{"formula": "the reaction Al(CH3)2Cl2* → Al(CH3)Cl2* + CH3* on Al/Ru-terminated RuAl(110)", "xc": "RPBE//rev-vdW-DF2", "remark": "a bond is so stretched that an adsorbate may be little more than its pieces; further bonds break past the saddle", "activation energy from the adsorbed reactant [eV]": 0.04}